Crystal & Symmetry & Case & Method & Nearest-neighbour distance d$_{NN}$ of Mg (neighbour: Se), charge 0 [Å] & Mg displacement from the ideal lattice site, charge state 0 [Å] & Nearest-neighbour distance d$_{NN}$ of Mg (neighbour: Se), charge -2 [Å] & Mg displacement from the ideal lattice site, charge state -2 [Å] \\
\hline
α-GeSe & Pnma & Mg dopant on a Ge site & r2SCAN+rVV10 & 2.57 & 0.47 & 2.60 & 0.52 \\